Computed values

r2SCAN+rVV10 predicts that MgTiSnO2(AsO4)2 in P-1 has an interband spacing to the next-higher band at the electron band edge of 0.21 eV, a closest approach in energy of the top valence band to the next lower band around the VBM of 0.00 eV, an effective hole mass mh* along the direction of smallest mass of 13.49 mₑ, a largest principal effective mass of holes of 36.64 mₑ, an abs(Ev↑ − Ev↓) of 0.00 eV and an energy separation to the next band at the valence band maximum of 0.07 eV. r2SCAN+rVV10 gives Zn2SiO4 in R-3 an interband spacing to the next-higher band at the electron band edge of 2.99 eV, a closest approach in energy of the top valence band to the next lower band around the VBM of 0.00 eV, an effective hole mass mh* along the direction of smallest mass of 4.83 mₑ, a largest principal effective mass of holes of 5.35 mₑ, an abs(Ev↑ − Ev↓) of 0.00 eV and an energy separation to the next band at the valence band maximum of 0.10 eV. r2SCAN+rVV10 predicts that RbKNa2Bi2Si2O7(CO3)2 in P-1 has an interband spacing to the next-higher band at the electron band edge of 0.14 eV, a closest approach in energy of the top valence band to the next lower band around the VBM of 0.07 eV, an effective hole mass mh* along the direction of smallest mass of 1.45 mₑ, an abs(Ev↑ − Ev↓) of 0.00 eV and an energy separation to the next band at the valence band maximum of 0.07 eV. DFT (r2SCAN) gives MgBeS2 in I-42d an interband spacing to the next-higher band at the electron band edge of 1.13 eV, a closest approach in energy of the top valence band to the next lower band around the VBM of 0.01 eV, an effective hole mass mh* along the direction of smallest mass of 1.00 mₑ, a largest principal effective mass of holes of 1.14 mₑ, an abs(Ev↑ − Ev↓) of 0.00 eV and an energy separation to the next band at the valence band maximum of 0.07 eV. r2SCAN+rVV10 gives InGa2AlO6 in Pna2_1 an interband spacing to the next-higher band at the electron band edge of 2.74 eV, a closest approach in energy of the top valence band to the next lower band around the VBM of 0.00 eV, an effective hole mass mh* along the direction of smallest mass of 11.64 mₑ, a largest principal effective mass of holes of 15.66 mₑ, an abs(Ev↑ − Ev↓) of 0.00 eV and an energy separation to the next band at the valence band maximum of 0.00 eV. r2SCAN+rVV10 predicts that cadmium metaarsenate (CdAs2O6) in P-31m has an interband spacing to the next-higher band at the electron band edge of 2.94 eV, a closest approach in energy of the top valence band to the next lower band around the VBM of 0.00 eV, an effective hole mass mh* along the direction of smallest mass of 1.50 mₑ, a largest principal effective mass of holes of 1.79 mₑ, an abs(Ev↑ − Ev↓) of 0.00 eV and an energy separation to the next band at the valence band maximum of 0.18 eV. DFT (r2SCAN) gives CaSnF6 in P4_2/m an interband spacing to the next-higher band at the electron band edge of 1.05 eV, a closest approach in energy of the top valence band to the next lower band around the VBM of 0.02 eV, an effective hole mass mh* along the direction of smallest mass of 1.92 mₑ, a largest principal effective mass of holes of 14.37 mₑ, an abs(Ev↑ − Ev↓) of 0.00 eV and an energy separation to the next band at the valence band maximum of 0.08 eV. DFT (r2SCAN) predicts that Ca2ZnO3 in Cmc21 has an interband spacing to the next-higher band at the electron band edge of 1.71 eV, a closest approach in energy of the top valence band to the next lower band around the VBM of 0.03 eV, an effective hole mass mh* along the direction of smallest mass of 0.81 mₑ, an abs(Ev↑ − Ev↓) of 0.00 eV and an energy separation to the next band at the valence band maximum of 0.40 eV. r2SCAN+rVV10 gives CsKAgNbS4 in I-4 an interband spacing to the next-higher band at the electron band edge of 0.59 eV, a closest approach in energy of the top valence band to the next lower band around the VBM of 0.51 eV, an effective hole mass mh* along the direction of smallest mass of 0.95 mₑ, a largest principal effective mass of holes of 2.88 mₑ, an abs(Ev↑ − Ev↓) of 0.00 eV and an energy separation to the next band at the valence band maximum of 0.60 eV. r2SCAN+rVV10 predicts that Sr2BiTaO6 in P2_1/c has an interband spacing to the next-higher band at the electron band edge of 0.25 eV, a closest approach in energy of the top valence band to the next lower band around the VBM of 0.00 eV, an effective hole mass mh* along the direction of smallest mass of 0.48 mₑ, a largest principal effective mass of holes of 0.75 mₑ, an abs(Ev↑ − Ev↓) of 0.00 eV and an energy separation to the next band at the valence band maximum of 0.00 eV. r2SCAN+rVV10 predicts that K2AgNbS4 in Fddd has an interband spacing to the next-higher band at the electron band edge of 0.25 eV, a closest approach in energy of the top valence band to the next lower band around the VBM of 0.00 eV, an effective hole mass mh* along the direction of smallest mass of 0.87 mₑ, a largest principal effective mass of holes of 3.31 mₑ, an abs(Ev↑ − Ev↓) of 0.00 eV and an energy separation to the next band at the valence band maximum of 0.21 eV. r2SCAN+rVV10 gives GeAs2O7 in P-1 an interband spacing to the next-higher band at the electron band edge of 2.14 eV, a closest approach in energy of the top valence band to the next lower band around the VBM of 0.02 eV, an effective hole mass mh* along the direction of smallest mass of 3.24 mₑ, a largest principal effective mass of holes of 20.78 mₑ, an abs(Ev↑ − Ev↓) of 0.00 eV and an energy separation to the next band at the valence band maximum of 0.33 eV. DFT (r2SCAN) predicts that Na3B3C20 in Pm-3n has an interband spacing to the next-higher band at the electron band edge of 0.16 eV, a closest approach in energy of the top valence band to the next lower band around the VBM of 0.00 eV, an effective hole mass mh* along the direction of smallest mass of 1.41 mₑ, a largest principal effective mass of holes of 1.41 mₑ, an abs(Ev↑ − Ev↓) of 0.00 eV and an energy separation to the next band at the valence band maximum of 0.21 eV. r2SCAN+rVV10 predicts that K2VTe3O12 in R-3m has an interband spacing to the next-higher band at the electron band edge of 0.56 eV, a closest approach in energy of the top valence band to the next lower band around the VBM of 1.72 eV, an effective hole mass mh* along the direction of smallest mass of 6.63 mₑ, a largest principal effective mass of holes of 14.59 mₑ, an abs(Ev↑ − Ev↓) of 1.76 eV and an energy separation to the next band at the valence band maximum of 1.78 eV. DFT (r2SCAN) predicts that lithium gallate (LiGaO2) in I4_1/amd has an interband spacing to the next-higher band at the electron band edge of 2.59 eV, a closest approach in energy of the top valence band to the next lower band around the VBM of 0.00 eV, an effective hole mass mh* along the direction of smallest mass of 1.36 mₑ, a largest principal effective mass of holes of 4.36 mₑ, an abs(Ev↑ − Ev↓) of 0.00 eV and an energy separation to the next band at the valence band maximum of 0.03 eV. r2SCAN+rVV10 gives Na3Pr2YO6 in C2/c an interband spacing to the next-higher band at the electron band edge of 0.00 eV, a closest approach in energy of the top valence band to the next lower band around the VBM of 0.00 eV, an effective hole mass mh* along the direction of smallest mass of 5.77 mₑ, a largest principal effective mass of holes of 17.62 mₑ, an abs(Ev↑ − Ev↓) of 0.00 eV and an energy separation to the next band at the valence band maximum of 0.03 eV. r2SCAN+rVV10 predicts that alpha-quartz-type GaAsO4 in P3121 has an interband spacing to the next-higher band at the electron band edge of 1.94 eV, a closest approach in energy of the top valence band to the next lower band around the VBM of 0.00 eV, an effective hole mass mh* along the direction of smallest mass of 9.98 mₑ, a largest principal effective mass of holes of 14.66 mₑ, an abs(Ev↑ − Ev↓) of 0.00 eV and an energy separation to the next band at the valence band maximum of 0.02 eV. r2SCAN+rVV10 gives InGeAsO6 in P-31c an interband spacing to the next-higher band at the electron band edge of 2.67 eV, a closest approach in energy of the top valence band to the next lower band around the VBM of 0.00 eV, an effective hole mass mh* along the direction of smallest mass of 2.29 mₑ, a largest principal effective mass of holes of 11.38 mₑ, an abs(Ev↑ − Ev↓) of 0.00 eV and an energy separation to the next band at the valence band maximum of 0.23 eV. r2SCAN+rVV10 gives AlSiO2(AsO4) in P212121 an interband spacing to the next-higher band at the electron band edge of 0.65 eV, a closest approach in energy of the top valence band to the next lower band around the VBM of 0.00 eV, an effective hole mass mh* along the direction of smallest mass of 9.34 mₑ, a largest principal effective mass of holes of 49.86 mₑ, an abs(Ev↑ − Ev↓) of 0.00 eV and an energy separation to the next band at the valence band maximum of 0.03 eV. DFT (r2SCAN) predicts that zircon-type hafnium silicate has an interband spacing to the next-higher band at the electron band edge of 0.08 eV, a closest approach in energy of the top valence band to the next lower band around the VBM of 0.18 eV, an effective hole mass mh* along the direction of smallest mass of 1.85 mₑ, a largest principal effective mass of holes of 6.11 mₑ, an abs(Ev↑ − Ev↓) of 0.00 eV and an energy separation to the next band at the valence band maximum of 0.56 eV. DFT (r2SCAN) gives ilmenite-type magnesium metagermanate an interband spacing to the next-higher band at the electron band edge of 3.02 eV, a closest approach in energy of the top valence band to the next lower band around the VBM of 0.01 eV, an effective hole mass mh* along the direction of smallest mass of 2.95 mₑ, a largest principal effective mass of holes of 4.87 mₑ, an abs(Ev↑ − Ev↓) of 0.00 eV and an energy separation to the next band at the valence band maximum of 0.12 eV. r2SCAN+rVV10 predicts that gallium oxyhydroxide (GaO(OH)) in P6_3mc has an interband spacing to the next-higher band at the electron band edge of 2.14 eV, a closest approach in energy of the top valence band to the next lower band around the VBM of 0.00 eV, an effective hole mass mh* along the direction of smallest mass of 3.02 mₑ, a largest principal effective mass of holes of 3.59 mₑ, an abs(Ev↑ − Ev↓) of 0.00 eV and an energy separation to the next band at the valence band maximum of 0.45 eV. DFT (r2SCAN) gives beta-NaFeO2-type lithium thiogallate an interband spacing to the next-higher band at the electron band edge of 0.50 eV, a closest approach in energy of the top valence band to the next lower band around the VBM of 0.02 eV, an effective hole mass mh* along the direction of smallest mass of 0.63 mₑ, a largest principal effective mass of holes of 2.17 mₑ, an abs(Ev↑ − Ev↓) of 0.00 eV and an energy separation to the next band at the valence band maximum of 0.07 eV. r2SCAN+rVV10 gives Bi(SO3)F in P2_1/m an interband spacing to the next-higher band at the electron band edge of 0.39 eV, a closest approach in energy of the top valence band to the next lower band around the VBM of 0.00 eV, an effective hole mass mh* along the direction of smallest mass of 1.30 mₑ, a largest principal effective mass of holes of 9.46 mₑ, an abs(Ev↑ − Ev↓) of 0.00 eV and an energy separation to the next band at the valence band maximum of 0.34 eV.